O_i near the m-HfO2(001)/a-SiO2 interface, 5.1 Å into the monoclinic HfO2 from interface 2, bonded to 3 Hf + 1 O at charge +2, bonded to 3 Hf at charge -2 by TASK (remark: one site in one model; a metastable level in HSE06; not converged with the cell's size; the same calculation in HSE06 missed its lab check) => trap energy above the monoclinic HfO2 valence band, +2/+1 transition 0.25 eV